Computed values

## gaseous Ru(CO)3(NMe3), name: tricarbonyl(trimethylamine)ruthenium
binary-encounter-Bethe (BEB) theory on Hartree-Fock orbitals with an ωB97M-V threshold results
remark: not checked against measurements; Hartree-Fock's electronic state may differ from DFT's
ionization rate constant K_iz for Maxwellian electrons at T_e = 2 eV: 9.3e-16 m³/s
ionization rate constant K_iz for Maxwellian electrons at T_e = 3 eV: 5.4e-15 m³/s
ionization rate constant K_iz for Maxwellian electrons at T_e = 5 eV: 3e-14 m³/s
ionization rate constant K_iz for Maxwellian electrons at T_e = 10 eV: 1.5e-13 m³/s

## gaseous GeF4(PH3), name: tetrafluoro(phosphine)germanium
binary-encounter-Bethe (BEB) theory on Hartree-Fock orbitals with an ωB97M-V threshold results
remark: not checked against measurements
ionization rate constant K_iz for Maxwellian electrons at T_e = 2 eV: 5.3e-17 m³/s
ionization rate constant K_iz for Maxwellian electrons at T_e = 3 eV: 6.3e-16 m³/s
ionization rate constant K_iz for Maxwellian electrons at T_e = 5 eV: 6.1e-15 m³/s
ionization rate constant K_iz for Maxwellian electrons at T_e = 10 eV: 4.5e-14 m³/s

## gaseous Pt(OH), name: hydroxoplatinum
binary-encounter-Bethe (BEB) theory on Hartree-Fock orbitals with an ωB97M-V threshold results
remark: not checked against measurements; Hartree-Fock's electronic state may differ from DFT's
ionization rate constant K_iz for Maxwellian electrons at T_e = 2 eV: 2.4e-16 m³/s
ionization rate constant K_iz for Maxwellian electrons at T_e = 3 eV: 1.9e-15 m³/s
ionization rate constant K_iz for Maxwellian electrons at T_e = 5 eV: 1.2e-14 m³/s
ionization rate constant K_iz for Maxwellian electrons at T_e = 10 eV: 5.8e-14 m³/s

## gaseous SiCl2(OMe2), name: dichloro(dimethyl ether)silicon
binary-encounter-Bethe (BEB) theory on Hartree-Fock orbitals with an ωB97M-V threshold results
remark: not checked against measurements
ionization rate constant K_iz for Maxwellian electrons at T_e = 2 eV: 5.5e-16 m³/s
ionization rate constant K_iz for Maxwellian electrons at T_e = 3 eV: 3.9e-15 m³/s
ionization rate constant K_iz for Maxwellian electrons at T_e = 5 eV: 2.3e-14 m³/s
ionization rate constant K_iz for Maxwellian electrons at T_e = 10 eV: 1.2e-13 m³/s

## gaseous Bi(OMe), name: methoxobismuth
binary-encounter-Bethe (BEB) theory on Hartree-Fock orbitals with an ωB97M-V threshold results
remark: not checked against measurements
ionization rate constant K_iz for Maxwellian electrons at T_e = 2 eV: 7.3e-16 m³/s
ionization rate constant K_iz for Maxwellian electrons at T_e = 3 eV: 4e-15 m³/s
ionization rate constant K_iz for Maxwellian electrons at T_e = 5 eV: 1.9e-14 m³/s
ionization rate constant K_iz for Maxwellian electrons at T_e = 10 eV: 7.8e-14 m³/s

## gaseous Ti(MeCp)F3, name: trifluoro(methylcyclopentadienyl)titanium
binary-encounter-Bethe (BEB) theory on Hartree-Fock orbitals with an ωB97M-V threshold results
remark: not checked against measurements; Hartree-Fock's electronic state may differ from DFT's
ionization rate constant K_iz for Maxwellian electrons at T_e = 2 eV: 2.6e-16 m³/s
ionization rate constant K_iz for Maxwellian electrons at T_e = 3 eV: 2.1e-15 m³/s
ionization rate constant K_iz for Maxwellian electrons at T_e = 5 eV: 1.5e-14 m³/s
ionization rate constant K_iz for Maxwellian electrons at T_e = 10 eV: 9.3e-14 m³/s

## gaseous Rh(MeCp)2, name: bis(methylcyclopentadienyl)rhodium
binary-encounter-Bethe (BEB) theory on Hartree-Fock orbitals with an ωB97M-V threshold results
remark: not checked against measurements; Hartree-Fock's electronic state may differ from DFT's
ionization rate constant K_iz for Maxwellian electrons at T_e = 2 eV: 2.7e-15 m³/s
ionization rate constant K_iz for Maxwellian electrons at T_e = 3 eV: 1.2e-14 m³/s
ionization rate constant K_iz for Maxwellian electrons at T_e = 5 eV: 5.6e-14 m³/s
ionization rate constant K_iz for Maxwellian electrons at T_e = 10 eV: 2.4e-13 m³/s

## gaseous Se(iPr), name: isopropylselenium
binary-encounter-Bethe (BEB) theory on Hartree-Fock orbitals with an ωB97M-V threshold results
remark: not checked against measurements
ionization rate constant K_iz for Maxwellian electrons at T_e = 2 eV: 4.7e-16 m³/s
ionization rate constant K_iz for Maxwellian electrons at T_e = 3 eV: 3.3e-15 m³/s
ionization rate constant K_iz for Maxwellian electrons at T_e = 5 eV: 1.9e-14 m³/s
ionization rate constant K_iz for Maxwellian electrons at T_e = 10 eV: 9e-14 m³/s

## gaseous AsH(SiH3), name: hydrido(silyl)arsenic
binary-encounter-Bethe (BEB) theory on Hartree-Fock orbitals with an ωB97M-V threshold results
remark: not checked against measurements
ionization rate constant K_iz for Maxwellian electrons at T_e = 2 eV: 4.1e-16 m³/s
ionization rate constant K_iz for Maxwellian electrons at T_e = 3 eV: 2.9e-15 m³/s
ionization rate constant K_iz for Maxwellian electrons at T_e = 5 eV: 1.7e-14 m³/s
ionization rate constant K_iz for Maxwellian electrons at T_e = 10 eV: 7.7e-14 m³/s

## gaseous B(NMe2)2, name: bis(dimethylamido)boron
binary-encounter-Bethe (BEB) theory on Hartree-Fock orbitals with an ωB97M-V threshold results
remark: not checked against measurements
ionization rate constant K_iz for Maxwellian electrons at T_e = 2 eV: 9.3e-16 m³/s
ionization rate constant K_iz for Maxwellian electrons at T_e = 3 eV: 4.8e-15 m³/s
ionization rate constant K_iz for Maxwellian electrons at T_e = 5 eV: 2.5e-14 m³/s
ionization rate constant K_iz for Maxwellian electrons at T_e = 10 eV: 1.2e-13 m³/s

## gaseous InMe(NCO), name: (isocyanato)(methyl)indium
binary-encounter-Bethe (BEB) theory on Hartree-Fock orbitals with an ωB97M-V threshold results
remark: not checked against measurements
ionization rate constant K_iz for Maxwellian electrons at T_e = 2 eV: 3.8e-16 m³/s
ionization rate constant K_iz for Maxwellian electrons at T_e = 3 eV: 2.5e-15 m³/s
ionization rate constant K_iz for Maxwellian electrons at T_e = 5 eV: 1.4e-14 m³/s
ionization rate constant K_iz for Maxwellian electrons at T_e = 10 eV: 7.2e-14 m³/s

## gaseous Zr(OtBu)4, name: tetrakis(tert-butoxo)zirconium
binary-encounter-Bethe (BEB) theory on Hartree-Fock orbitals with an ωB97M-V threshold results
remark: not checked against measurements; Hartree-Fock's electronic state may differ from DFT's
ionization rate constant K_iz for Maxwellian electrons at T_e = 2 eV: 7.9e-16 m³/s
ionization rate constant K_iz for Maxwellian electrons at T_e = 3 eV: 7.2e-15 m³/s
ionization rate constant K_iz for Maxwellian electrons at T_e = 5 eV: 5.4e-14 m³/s
ionization rate constant K_iz for Maxwellian electrons at T_e = 10 eV: 3.1e-13 m³/s